With rev-vdW-DF2 with HSE06 band edges, we obtain for substitutional iridium on the tungsten site (Ir_W) in tungstenite (WS2) (P63/mmc) (Δμi = 0 for all elements, relative to the elemental phases) (remark: not checked against measurements) a defect formation energy E^f for a mid-gap Fermi level of 4.18 eV and a favored charge state for the Fermi level at the gap center of -1 e.
With transition-state theory with Eckart tunneling on PW6B95-D3(BJ)//ωB97X-D3(BJ) (ωB97X-V for some structures), we obtain for the gas-phase reaction MoO2Br2 + SiH(NH2)3 → MoH(O)2Br + SiBr(NH2)3 (second reactant: a molecular model of a hydride on nitride; surface modeled: silicon nitride) (remark: not checked against measurements; another of the model's groups binds in the highest saddle, which may lie too low) a log₁₀ of the rate coefficient in cm³ molecule⁻¹ s⁻¹ at 100 °C in the high-pressure limit of -18.8, a log₁₀ of the rate coefficient in cm³ molecule⁻¹ s⁻¹ at 200 °C in the high-pressure limit of -18.3, a log₁₀ of the rate coefficient in cm³ molecule⁻¹ s⁻¹ at 300 °C in the high-pressure limit of -17.9 and a log₁₀ of the rate coefficient in cm³ molecule⁻¹ s⁻¹ at 400 °C in the high-pressure limit of -17.7.
With HSE06 hybrid DFT, we obtain for a zirconium vacancy defect next to substitutional fluorine on the oxygen site (Vac_Zr–F_O) in monoclinic ZrO2 (ground-state configuration in each charge state) (remark: not checked against measurements) an algebraically smallest eigenvalue of Pij, the elastic dipole tensor, in the -3 charge state with EF at the valence-band edge (positive if the crystal expands) of 1.0 eV, a median eigenvalue of Pij for q = -3 and EF = Ev (positive = lattice expansion) of 5.3 eV and a largest elastic dipole eigenvalue at charge -3, Fermi energy at the valence-band maximum (positive if the lattice expands) of 16.4 eV.
Calculations on gaseous Ir(CH3CH(CH3)O)F5 with PBE0-D3(BJ)//ωB97X-D3(BJ) (remark: the doublet is spin-contaminated, so the true gap may be twice this; strong spin-orbit coupling is left out) yield an energy of the doublet relative to the quartet of 35.9 kJ/mol.
With r2SCAN-D4//ωB97X-D3(BJ), we obtain for gaseous La(OH) (name: hydroxolanthanum) a ΔE(singlet → triplet) excluding zero-point energy of 0.06 eV.
With HSE06 hybrid DFT, we obtain for In/Ta co-substituted Pca2₁ Hf0.5Zr0.5O2 (In on 6.25% of cation sites, Ta on 6.25% of cation sites) (fully relaxed, one Hf14Zr14In2Ta2O64 special quasirandom structure (SQS), single-domain, x_1 along the long axis and x_3 along P, with P referenced to fluorite) (remark: not checked against measurements) an e33 of -1.43 C/m², an e31 of -2.34 C/m², an e32 of -1.60 C/m², an e15 of -0.37 C/m² and an e24 of 0.57 C/m².
Calculations on an In atom (bonded to 5 O; 2.25 Å from the defect) at an O vacancy holding one H (charge +1; as H on metal; the missing O was bonded to 3 In; nearest metals In at 2.0 Å, In at 2.2 Å, In at 2.2 Å, Ga at 3.0 Å and Zn at 3.1 Å) in amorphous In-Ga-Zn oxide (In:Ga:Zn = 4:2:3) with HSE06 on r2SCAN geometries (remark: such values missed their lab check, which had only other elements; a learned potential made the glass) yield a ¹¹⁵In C_Q of 229 MHz.
Calculations on a C atom (bonded to O and Co; C-O 1.18 Å, C-Co 1.67 Å) of intact adsorbed CoCp(CO)2 on a-Al2O3 (7.2 F/nm²) (surface concentration Γ = 0.90 nm⁻²) with r2SCAN+rVV10 (remark: one small patch, and a learned potential made the glass; the surface is metastable, as it has a lower form; a bond of the surface opens) yield a z − z(top heavy atom of the adsorbate-free surface) of 0.7 Å.
With r2SCAN-D4//ωB97X-D3(BJ), we obtain for the gas-phase dissociative ionization e⁻ + Ni(CO)2(NMe3) → Ni(CO)(NMe3)⁺ + CO + 2 e⁻ (remark: not checked against measurements; the double hybrid and the other functionals disagree) a 0 K thermochemical limit for the reaction of 8.29 eV.
Calculations on a Zn atom (bonded to 3 O and 1 H; to 4 O without the defect; 1.72 Å from the defect) at an O vacancy holding one H (charge +1; as H on metal; the missing O was bonded to 1 In, 1 Ga and 1 Zn; nearest metals Zn at 1.8 Å, Ga at 2.0 Å, In at 2.7 Å, Zn at 3.3 Å and Zn at 3.4 Å) in amorphous oxide with a metal composition of In:Ga:Zn = 5:1:6 with r2SCAN meta-GGA (remark: not checked against measurements; a learned potential made the glass; without the cell's charged background, about 0.2 eV higher per unit of positive charge; with the core hole its sign may differ) yield an initial-state contribution to the Zn 1s binding energy shift from the average over Zn atoms in the defect-free film of 0.57 eV and an initial-state Zn 1s core-level shift (CLS) from the same atom's binding energy in the pristine structure of 0.61 eV.
Calculations on the etch step (*O)3SiBr + HF(g) → (*O)2SiBrF + *OH (HF breaking the Si-O back bond) on α-cristobalite SiO2(101) with 4.9 single silanols per nm² (1.63 nm² cell) with RPBE//r2SCAN+rVV10 (remark: not checked against measurements) yield an adsorption energy of the pre-reaction complex (negative if exothermic) of -0.31 eV, a product energy relative to the separated reactants of 1.34 eV and an energy change on forming the product from the separated reactants at the most favourable site identified of -0.08 eV.
Calculations on the band of the bend of OH bonded to two Hf (mixed with the skeletal bend at OH bonded to two Hf; symmetric Hf-O stretch of OH bonded to two Hf; the 5th highest in wavenumber of 5 such; 2 modes per cell) at the reacting site before the step O-H* + O-HfCl3* → (O)2HfCl2* + HCl (earlier: HfCl4 binds at O-H and loses Cl as HCl) on hydroxylated monoclinic HfO2(-111) slab carrying 2.3 bridging and 2.3 terminal OH groups per square nanometer (cell area 1.3 nm²) with rev-vdW-DF2 (remark: such values missed their lab check in r2SCAN+rVV10; less sure, as it couples to atoms that were held) yield an intensity-weighted mean harmonic frequency of 478 cm^-1.